Calculated properties

Formula	Symmetry	Case	Method	Remark	Result	measured
Mo4NiPtAg2	Pmm2, orthorhombic	1:1 superlattice	DFT (PBE)	-	density of states within about 0.4 eV of the Fermi energy 0.765 states/eV per atom	-
ZrTaMo	Cmmm, orthorhombic	1:1 superlattice	RPBE	doubtful: it includes the strain energy of another functional's geometry	enthalpy of formation 0.08 eV per atom	-
FeCoNi	Pmm2, orthorhombic	1:1 superlattice	PET-OMat-S (machine-learned potential)	-	enthalpy of formation 0.02 eV per atom	-
ordered LiTa0.5Nb0.5NCl	P3m1, trigonal	2:2 superlattice	PET-MAD-S 1.6 (machine-learned potential)	-	shear modulus (VRH average) 33.99 GPa; modulus of elasticity (Hill average) 87.56 GPa	-
GdScO3	P3m1, trigonal	1:1 superlattice	DFT (PBEsol)	-	maximum local spin moment 6.893 Bohr magnetons	-
CdF2	-	two-dimensional (2D) nanosheet, parallel-stacked bilayer, F on top of Cd	DFT-LDA	-	interlayer binding energy of the bilayer 0.748 J/m^2	-
ordered GaP0.25As0.5Sb0.25	Amm2, orthorhombic	-	DFT (PBE)	-	enthalpy of formation -0.27 eV per atom	-
ScSbSeTe2	-	two-dimensional (2D) nanosheet, two monolayers stacked with a 180° twist, selenium above scandium	PBE+D3(BJ)	doubtful	EA 5.37 eV	-
Tl2O	-	two-dimensional (2D) nanosheet, bilayer, 0° twist, Tl atop Tl	PBEsol+D3(BJ)	-	interlayer binding energy of the bilayer 0.478 J/m^2	-
WS2	-	two-dimensional (2D) nanosheet	PBE+D3(BJ)	-	ionization potential 5.65 eV	-
Fe2Pt4CuNi	Pmma, orthorhombic	2:2 superlattice	MACE-MPA-0 (machine-learned potential)	-	enthalpy of formation -0.20 eV per atom	-
Fe2PtPd	Pmmm	-	SevenNet-0 (machine-learned potential)	-	enthalpy of formation -0.17 eV per atom	-
KSnP	P63mc, hexagonal	-	r2SCAN meta-GGA	-	unit-cell edge length a 4.006 Å; unit-cell edge length c 12.78 Å; ρ 3.532 g cm⁻³; mean distance to the closest neighbouring atom 2.831 Å; average nearest-neighbor distance around K (CN = 3) 3.223 Å	-
SiC	P-6m2	-	HSE06 hybrid DFT	-	calculated energy band gap 2.38 eV	SiC (6H, P63mc): band gap = 3.05 eV (298 K)
HfMoV2O8	C222, orthorhombic	1:1 superlattice	r2SCAN meta-GGA	-	density of states within about 0.4 eV of the Fermi energy 0.389 states/eV per atom; spin polarization around the Fermi energy 96.62 %; maximum local spin moment 1.568 Bohr magnetons	-
Zr2S2SeTe	P3m1	-	optB88-vdW	doubtful	density of states within about 0.4 eV of the Fermi energy 0.188 states/eV per atom	-